crystal & space group & case & functional & remark & electron affinity [eV] \\
\hline
krauskopfite (BaSi2O4(OH)2·2H2O) & - & (100)-oriented surface, terminated by H (out of OH), with a half layer of O2H2, H, O (out of OH) and O beneath, from the bulk band edges & DFT-HSE06 & - & 0.18 \\
triclinic ScPdF6 & #2 & (010)-oriented surface, F-terminated, with 2 F beneath, from the bulk band edges & DFT-r2SCAN & - & 7.76 \\
triclinic sodium lithium carbonate & #1 & (010)-oriented surface, Na-terminated, with O beneath, from the bulk band edges & DFT-r2SCAN & - & -0.44 \\
orthorhombic mercury(II) iodide nitrate & #62 & (013)-oriented surface, terminated by a half layer of I, with a half layer of O, a half layer of O, a half layer of N, a half layer of O, a half layer of Hg, a half layer of Hg, a half layer of O, a half layer of N, a half layer of O, a half layer of O, a half layer of I and I beneath, from the bulk band edges & r²SCAN+rVV10 & - & 4.49 \\
tetragonal AgNaF4 & #140 & (001)-oriented surface, terminated by a half layer of Ag, with 2 F beneath, from the bulk band edges & DFT-HSE06 & - & 6.90 \\
monoclinic C4H14CdCl4N2 & #14 & (011)-oriented surface, Cl-terminated, with Cd2Cl2 beneath, from the bulk band edges & r²SCAN+rVV10 & - & 3.46 \\
orthorhombic SnAg2BaS4 & #23 & (011)-oriented surface, terminated by a half layer of Ba, with S beneath, from the bulk band edges & DFT-r2SCAN & - & 2.64 \\
tetragonal platinous sulfide & #84 & (101)-oriented surface, Pt-terminated, with 2 S beneath, from the bulk band edges & DFT-HSE06 & - & 4.65 \\
tetragonal AlInAg2Te4 & #82 & (101)-oriented surface, Te-terminated, with In beneath, from the bulk band edges & r²SCAN+rVV10 & - & 4.22 \\
orthorhombic FeBaN2 & #64 & (010)-oriented surface, Fe-terminated, with 2 N beneath, from the bulk band edges & DFT-HSE06 & - & 2.89 \\
Sr2ZnGe2OS6 & P-421m & (110) surface, ending in half a plane of Zn over 2 S, from the bulk band edges & DFT-HSE06 & - & 3.07 \\
double perovskite CaSr2TeO6 & - & (010)-oriented surface, O-terminated, with O and SrO beneath, from the bulk band edges & DFT-HSE06 & - & 1.83 \\
Sr3Al2Bi4 & C2/c & (10-1) surface, ending in AlBi over Sr, from the bulk band edges & r²SCAN+rVV10 & - & 3.12 \\
rhombohedral Al8Sr14Ge3 & #148 & (10-11)-oriented surface, terminated by SrAl (out of Sr3Al2), with Al beneath, from the bulk band edges & DFT-r2SCAN & - & 2.72 \\
tetragonal strontium tin oxide & #140 & (110)-oriented surface, Sr2O2-terminated, with O beneath, from the bulk band edges & DFT-HSE06 & - & 1.97 \\
orthorhombic SnSrBa & #62 & (001)-oriented surface, Ba-terminated, with Sn beneath, from the bulk band edges & DFT-HSE06 & - & 1.88 \\
orthorhombic K2IrNH3Cl5 & #62 & (100)-oriented surface, H-terminated, with NH2 (out of NH2Cl), Cl (out of NH2Cl) and IrCl2 beneath, from the bulk band edges & DFT-r2SCAN & - & 2.30 \\
Sr2Bi2O5 & P21/m & (001) surface, ending in Bi over 2 O, from the bulk band edges & DFT-HSE06 & - & 2.02 \\
orthorhombic Na3K2SiP3 & #62 & (101)-oriented surface, Na-terminated, with P beneath, from the bulk band edges & r²SCAN+rVV10 & - & 2.02 \\
monoclinic Al2Ag2TeSe3 & #5 & (110)-oriented surface, Te-terminated, with Al beneath, from the bulk band edges & r²SCAN+rVV10 & - & 4.17 \\
Cd2SnAs4 & Pnma & (001) surface, ending in 2 As over 2 Cd, from the bulk band edges & DFT-HSE06 & - & 4.14 \\
monoclinic C6H16Ag2Cl4N2 & #14 & (100)-oriented surface, Ag-terminated, with Cl beneath, from the bulk band edges & r²SCAN+rVV10 & - & 3.28 \\
monoclinic CaP7 & #14 & (001)-oriented surface, CaP-terminated, with 2 P beneath, from the bulk band edges & DFT-r2SCAN & - & 3.55 \\
triclinic PdNd4O7 & #2 & (3-10)-oriented surface, O-terminated, with O, Nd3Pd2O5 (out of Nd6Pd2O10), Nd, O and O beneath, from the bulk band edges & DFT-r2SCAN & 4f levels left out & 3.29 \\